First-principles data

diarsenic triselenide in C2/m, La atom occupying an As lattice site (LaAs), on the 4i site with 3 Se neighbours at a mean 2.47 Å; r2SCAN+rVV10; nearest-neighbour La–Se distance, charge state 0 3.02 Å; off-center distance of the La dopant, charge state 0 0.99 Å
ordered Mg0.125Zn0.875Se in F-43m, La atom occupying a Mg lattice site (LaMg), an ordered alloy; r2SCAN; nearest-neighbour La–Se distance, charge state +1 2.79 Å; off-center distance of the La dopant, charge state +1 0.78 Å